Calculated properties

When interstitial H in a stack of monoclinic HfO2(001) between TiN(111) electrodes (0.9 Å from the electrode's outer plane at interface 1, 6.3×10¹³ per cm²) is calculated with LAK (remark: one site in one model), the electrons donated by the defect to the electrode (Bader) is -0.56 and the Bader charge of the H atom is -0.74 e.
When the gas-phase dissociation Cu(acac)2⁺ → Cu(acac)⁺ + acac (acac: acetylacetonato) is calculated with ωB97M-V//ωB97X-D3(BJ) (remark: not checked against measurements; a ground state's spin is unsure), the dissociation energy D_0 is 2.92 eV.
When the reaction OH* + HCOOH → O2CH* + H2O on a-SiO₂ (4.1 OH/nm²) (1.45 nm² slab cell, gas phase at 10 Pa) is calculated with transition-state theory on optB88-vdW//r2SCAN+rVV10 (remark: r2SCAN+rVV10 missed its lab check on sticking probabilities; a higher saddle may lie on the way; an unconfirmed saddle; one patch of a glass that a learned potential made; other bonds change too; the slab has a lower form; with estimated vibrations), the log10(net TOF / s⁻¹) at 150 °C, without competing reactions is -2.0, the log10(net TOF / s⁻¹) at 250 °C, without competing reactions is -1.8, the log10(net TOF / s⁻¹) at 350 °C, without competing reactions is -1.7 and the log10(net TOF / s⁻¹) at 450 °C, without competing reactions is -1.6.
When the 68° (2̄ 1 1 3)/(2̄ 1 1 8̄) asymmetric GB in hcp Ru is calculated with GGA-PBEsol (remark: not checked against measurements), the GB energy is 2.27 J/m^2.
When perovskite BaTiO₃ with 1 V_Ti + 2 V_O per 8 f.u. (most stable configuration found, fully relaxed, monoclinic Cm, pseudocubic a ≤ b ≤ c) is calculated with LDA (remark: the same calculation in r2SCAN+rVV10 missed its lab check; the cell is polar, so this may be a frozen ferroelectric's response), the soft TO mode frequency for E ∥ a is 112 cm⁻¹, the soft-mode frequency along the b axis is 112 cm⁻¹, the soft-mode wavenumber along c is 105 cm⁻¹, the fraction of the a-axis ionic permittivity due to the soft mode is 0.31, the soft-mode share of the b-axis lattice permittivity is 0.31 and the fractional soft-mode contribution to ε_ion along c is 0.15.
We ran PBE0-D3(BJ)//ωB97X-D3(BJ) on the gas-phase dissociative ionization e⁻ + BMe2(iPr) → BMe(iPr) + CH3⁺ + 2 e⁻ (remark: not checked against measurements) and found that its thermodynamic energy threshold E_thr at 0 K is 14.27 eV.
We ran scalar-relativistic ωB97M-V on an isolated pair of neutral Rh and W atoms (lowest electronic state found, relative to the separate atoms) (remark: not checked against measurements) and found that its potential energy of interaction with the atoms 0.9 Å apart is 381.3 eV and its potential energy of interaction with the atoms 1 Å apart is 226.7 eV.
We ran r²SCAN on a tantalum dopant on a gallium site in GaInZnO₄ (R3m) and found that its nearest-neighbour Ta–O distance, charge state +2 is 1.90 Å and its magnitude of the Ta displacement from its lattice site for defect charge +2 is 0.00 Å.
We ran HSE06 on H_i in a-Ga-Zn-O (Ga:Zn = 5:1) (mean over samples, Fermi level at the conduction band minimum, against ½H₂) (remark: a learned potential made the glass; the activation energy is too high, to judge by measurements) and found that its sum of the lowest formation energy and the long-range migration barrier, charge +1 is 1.07 eV.
We ran HSE06 (relaxed in HSE06) on an interstitial H2O (molecular or as 2 OH) in a-In-Ga-Zn-O with In:Ga:Zn = 3:2:1 (Fermi level at the conduction band minimum, against water vapour) (remark: a learned potential made the glass; not checked against measurements, and a related check on crystals missed; without dispersion) and found that its standard deviation over sites beside voids of the formation energy (charge 0, as two hydroxyls) is 0.41 eV and its standard deviation over sites beside voids of the formation energy (charge 0, as a whole molecule) is 0.25 eV.
When the displacement of one H₂O from [Mn(HO₂)(H₂O)₅]²⁺(aq) by HO₂⁻(aq) to form [Mn(HO₂)₂(H₂O)₄]⁺(aq) (ligand, in any protonation state: peroxide) is calculated with ωB97M-V/C-PCM//B3LYP-D4 with no outer waters (remark: the same calculation in ωB97M-V/SMD missed its lab check; spin-contaminated), the log₁₀ K_bind (25 °C) is 26.5.
We ran r2SCAN+rVV10 on a free-standing (101) slab of polar orthorhombic (Pca21) ZrO₂ with 8 cation layers (polar c axis, coverage of 2 H₂O per 37 Å² on each face) (remark: not checked against measurements; it may have no barrier to the lower form; only metastable) and found that its mean bond length of oxygen with 3 cation neighbours on the positively polarised face is 2.13 Å, its average Bader charge on O atoms bonded to 3 cations at the positively polarized surface is -1.31 e, its mean bond distance of OH with 1 neighboring cation at the surface with positive polarization charge is 2.07 Å, its mean Bader charge on OH bonded to 1 cation at the positive polar face is -0.70 e, its mean metal–OH distance for OH bonded to 2 metal atoms at the positive polar face is 2.21 Å and its average Bader charge qB of OH bridging 2 cations on the positively polarised face is -0.72 e.
When the dissociation step *CHCHCCO → *C₂H₂ + *CCO on the (111) facet of Cu is calculated with rev-vdW-DF2 (remark: not checked against measurements), the reaction energy with each species adsorbed separately is 0.21 eV.
When wurtzite ZnO doped with 8.33% Mg on the cation sites (stress-free, Zn₄₄Mg₄O₄₈ SQS supercell, one configuration) is calculated with GGA-PBEsol (remark: not checked against measurements), the cell length a is 3.232 Å and the c-axis lattice parameter is 5.207 Å.
We ran ωB97M(2)//PBE0-D3(BJ) on the gas-phase reaction GeMe3(OH) → GeMe2(OH) + Me and found that its bond dissociation enthalpy at 298 K is 341.0 kJ/mol.
When the aqueous cleavage of the Hf-O bond of Hf(OH)3-OHf(OH)3 (a cluster model of HfO2) by H3PO4 (3 further explicit waters, etchant at 1 mol/L, a path on which the metal first binds the new group) is calculated with LC-ωPBE-D3(BJ)/SMD//B3LYP-D4 (remark: this method missed its lab check; includes the metal's uptake of water; the metal may hold too few waters; forms with a further bridge, which can be much lower, were left out), the ΔG of the reactant complex vs. separated reactants (25 °C) is -101.1 kJ/mol, the activation free energy from the separated reactants to the first transition state (Hf–O bond formation) at 25 °C is -67.5 kJ/mol, the ΔG of the intermediate vs. separated reactants (bond intact, new ligand other than H2O on the metal, 25 °C) is -126.6 kJ/mol, the ΔG‡(TS2) with respect to the separated reactants for Hf–O bond scission at 25 °C is -80.1 kJ/mol and the free energy of the product complex with respect to the isolated reactants at 25 °C is -82.4 kJ/mol.
We ran PW6B95-D3(BJ)//ωB97X-D3(BJ) on the bimolecular gas-phase insertion step SiF₂ + GeCl₄ → GeCl₃SiClF₂ and found that its 298 K reaction enthalpy is -173.8 kJ/mol.
We ran rev-vdW-DF2 on Mo(NH₂)(CO)₃ on Mo/N-terminated β-Mo₂N(001) and found that its total net Bader charge summed over the adsorbate atoms is -2.07 e, its adsorption-induced work function change at a coverage of one adsorbate per 1.08 nm² is 0.63 eV and its highest harmonic wavenumber of the adsorbate is 3408 cm⁻¹.
When the reaction [BiF(H₂O)₇]²⁺ ⇌ [BiF(OH)(H₂O)₃]⁺ + 3 H₂O + H⁺ in aqueous solution is calculated with r2SCAN-D4/SMD//B3LYP-D4 with no outer waters and a literature proton hydration energy (remark: the same calculation in ωB97M-V/SMD missed its lab check; the method's mean absolute error on like measurements is 4.0 log units), the negative base-10 logarithm of the acid dissociation constant at 25 °C is -0.5.
When the reaction Si-N + H2O → Si-OH + H-N of one molecule with one Si-N bond in H-containing amorphous SiBCN (8 at.% H, simulated as Si₂₈B₂₄N₅₄C₈H₁₀) (for the bond that gave the lowest TS in the search) is calculated with rev-vdW-DF2 on r2SCAN+rVV10 geometries (remark: barely checked against measurements; the glass is a bond-switching model; this glass's gap and easiest reactions may be those of defects; probably about 0.2 eV too low, to judge by coupled cluster on molecules; the molecule may have easier ways to react), the ETS − E(lowest state of the molecule beside the bond) is 0.23 eV.
When polar orthorhombic (Pca21) ZrO2 with Y on 6.25% of the cation sites and compensating vacancies on 1.56% of the O sites ((001) film at +1% biaxial strain, one quasi-random Zr30Y2O63 cell) is calculated with LDA (remark: not checked against measurements), the mean strain-clamped static permittivity, electronic plus ionic is 25.7, the film k value (static, out-of-plane, fixed strain) is 27.6, the tr(ε∞)/3 is 5.40, the static k value along the long a-axis at fixed strain is 21.8, the ε22^S (static) is 27.7 and the static k value along the polar c axis at fixed strain is 27.6.
When the gas-phase dissociation BMe3(AsH3)⁻ (in loosely held pieces) → BMe2(AsH3)⁻ (rearranged) + CH3 is calculated with ωB97M-V//ωB97X-D3(BJ) (remark: not checked against measurements), the dissociation energy D_0 is 0.81 eV.
When one N2 molecule in amorphous Al2O3 (at one cell's lowest site, centred 2.38 Å from the nearest atom of the undisturbed glass, closest contact N to Al 2.24 Å) is calculated with PBE0-D3(BJ) on r2SCAN+rVV10 geometries (remark: not checked against measurements; a learned potential made the glass; for the intact gas, which may also react with the glass), the solution energy (relative to the free gas, negative if bound) is 0.61 eV.
When a neutral Pb atom on Si's site in Si(001)-(2×1):H (2.36 nm² supercell) is calculated with RPBE//r2SCAN+rVV10 (remark: r2SCAN+rVV10 missed its lab check), the segregation energy from the ninth atomic layer to the sixth atomic layer (negative if favourable) is -0.02 eV.